{"formula": "m-HfO2", "case": "Ba substituting for Hf paired with Ta substituting for Hf (Ba_Hf–Ta_Hf), lowest formation energy configuration for each q", "xc": "r2SCAN", "remark": "the spin is unsure; the pair may not be bound; the supercell may bias an open shell's anisotropy; not checked against measurements", "∂E^f/∂ε_biax, (001) plane, tensile ε > 0, q = -3, E_F = VBM [meV/%]": -463, "rate of change of formation energy with axial tensile strain, stress applied along [100] only, charge -3, electron chemical potential at the valence band maximum [meV/%]": -254}
{"formula": "SiH(CH3)3* → Si(CH3)3* + H* on acac-precovered Ru(0001) (2.5 acac/nm²)", "case": "1.59 nm² cell, acac: acetylacetonate", "xc": "harmonic transition-state theory on rev-vdW-DF2", "remark": "this method missed its lab check on clean surfaces' barriers; the barrier may be far too high, as the top wasn't joined to the reactant; no saddle, as the path falls straight to the products; may be too fast, as any rise to the separated fragments isn't counted", "log10 k_fwd (s⁻¹) at 200 °C": 7.3, "log10 k_fwd (s⁻¹) at 300 °C": 8.0, "log10 k_fwd (s⁻¹) at 400 °C": 8.5}
{"formula": "hydroxylated (101) surface of α-cristobalite SiO2, 4.9 OH nm⁻², all single silanols", "case": "reaction O-AlEt2* + OH → O-AlEt(OH)* + Et (ligand's substitution by a radical; following O-H* + AlEt3 → O-AlEt2* + C2H6; the grafted Al is bonded to one O and one OH of the surface), 1.63 nm² simulation cell", "xc": "rev-vdW-DF2//r2SCAN+rVV10", "remark": "not checked against measurements", "reaction energy after desorption of the gaseous product, relative to the separated reactants [eV]": -2.52, "reaction energy from separated reactants to separated products, best site found [eV]": -2.75, "reaction energy to the adsorbed product state, referenced to the separated reactants, before desorption [eV]": -2.81, "ΔE_des of the gaseous product [eV]": 0.29}
{"formula": "alpha-GaN", "case": "Fe substituting for Ga paired with S substituting for N (Fe_Ga–S_N), charge 0, spin 2, about Cs symmetry, nucleus: Ga with 4 N at 1.91 to 1.97 Å, 3.15 Å from the atom with the most spin, mean of 2 alike", "xc": "HSE06", "remark": "the isotropic part lacks core polarization", "A_iso(⁶⁹Ga) [MHz]": 14.5, "⁶⁹Ga anisotropic hyperfine parameter b (A∥ = a + 2b) [MHz]": 0.90}
{"formula": "β-Si3N4", "case": "Al substituting for Si paired with O substituting for N (Al_Si–O_N), lowest formation energy configuration for each q", "xc": "DD-r2SCAN", "remark": "not checked against measurements", "lowest principal elastic dipole moment at charge 0 (positive sign: defect expands the lattice) [eV]": 1.8, "intermediate principal elastic dipole component, charge 0 (sign convention: positive = expansive) [eV]": 4.8, "maximum eigenvalue of the elastic dipole tensor P_ij for q = 0 (positive = expansive) [eV]": 6.5}
{"formula": "bare (100) face of TiN", "case": "C atom (in C3H8N; bonded to 2 H, N and C) of the adsorbed product of the step Zr(NEtMe)4 → Zr(NEtMe)3* + NEtMe*, surface coverage 0.86 nm⁻²", "xc": "RPBE ΔSCF on r2SCAN+rVV10 geometries", "remark": "not checked against measurements; the product may have lower forms; the hole is probably overscreened in this small cell", "core-level C 1s binding-energy shift (relative to C bonded to 2 H, N and C in gaseous Zr(NEtMe)4, after adding the adsorbate-free surface's work function) [eV]": -1.75}
{"formula": "amorphous ternary oxide containing gallium and zinc in a mole ratio of 1 to 2", "case": "Zn atom (bonded to 4 O; 3.36 Å from the defect) at interstitial H (charge -1; as H on metal; nearest metals Ga at 1.7 Å, Zn at 1.7 Å, Ga at 2.6 Å, Zn at 2.9 Å and Zn at 3.3 Å)", "xc": "LAK on r2SCAN geometries", "remark": "such values missed their lab check; a learned potential made the glass; usually not the lowest form at this charge", "⁶⁷Zn C_Q [MHz]": 15.1}
{"formula": "amorphous ternary oxide containing indium and gallium in a mole ratio of 1 to 5", "case": "O atom (neighbours Ga at 1.79 Å (which has 4 O), Ga at 1.82 Å (4 O); 3.7 Å from the defect) at an O vacancy (charge +2; the missing O was bonded to 4 Ga; nearest metals Ga at 2.2 Å, Ga at 2.2 Å, Ga at 2.5 Å, Ga at 2.7 Å and Ga at 3.5 Å), 1 eV line broadening, absolute energy scale set by the measured peak of ZnO", "xc": "LAK with a full core hole on r2SCAN geometries", "remark": "not checked against measurements; a learned potential made the glass", "O K-edge σ_abs at peak 1 of 4 [Mb]": 1.03, "oxygen K-edge photoabsorption cross section at peak 2 of 4 [Mb]": 0.86, "O K-edge XANES peak cross-section (peak 3 of 4) [Mb]": 0.35, "photoabsorption cross-section σ at O K-edge peak 4 of 4 [Mb]": 0.35}
{"formula": "interstitial H near the SiO2/Si(001) interface", "case": "amorphous SiO2 layer, 0.4 Å away from interface 1, bonded to 1 oxygen when the charge is +1 and to 1 silicon when it is -1", "xc": "HISS", "remark": "one site in one model; the same calculation in HSE06 missed its lab check", "thermodynamic charge-state transition energy (+1/-1) from the top of the silicon valence band [eV]": 1.07}
{"formula": "hydroxylated α-Al2O3(0001), with 15.3 bridging OH per nm²", "case": "C atom (in C2CoO2; bonded to O and Co; one of 2 alike) of the adsorbed product of the step O-H* + CoCp(CO)2 → O-Co(CO)2* + CpH, coverage 0.73 per nm²", "xc": "r2SCAN on r2SCAN+rVV10 geometries", "remark": "the product may have lower forms; less sure, as electrons probably drifted into a level that the hole pulls down", "final-state Bader charge of C, including the core-hole charge [e]": 0.42, "core-hole-induced increase in the adsorbate's Bader electron count (overestimates CT)": 0.39}
{"formula": "initially bare NiSi(010), in the setting Pnma, whose b is the shortest axis, after adsorbing 0.9 N per nm²", "case": "1.13 nm² cell", "xc": "r2SCAN+rVV10", "remark": "a rebuilt layer, which a real surface needn't reach; from a provisional projection; the starting surface has a lower form", "mean nitrogen–nickel ICOHP for newly added nitrogen bonded to 2 nickel and 2 silicon [eV]": -1.48, "⟨ICOBI⟩_N–Ni bond order for added N with 2 Ni and 2 Si neighbours": 0.21, "mean ICOHP(N–Si) for added N with 2 Ni and 2 Si neighbours [eV]": -8.54, "mean ICOBI(N–Si) bond order, added N bonded to 2 Ni and 2 Si": 0.94}
{"formula": "hydroxylated monoclinic ZrO2(-111), with 4.5 bridging OH per nm²", "case": "surface O atom (bonded to 3 Zr, and to Cl of the adsorbate; 0.9 Å below the adsorbate-free surface's top heavy atom) beside intact adsorbed ClF3, coverage 0.75 per nm²", "xc": "PBEsol ΔSCF on r2SCAN+rVV10 geometries", "remark": "its lab check passed, but had no case like this; at best metastable, as a reacted form is lower", "BE(O 1s) relative to E_vac of the surface prior to adsorption (single-line experimental calibration) [eV]": 535.41, "binding energy offset of the oxygen 1s photoemission peak from the substrate's own peak [eV]": 0.58}